* SnTaS3 (Pma2): r2SCAN magnetic moment 0.0 Bohr magnetons per atom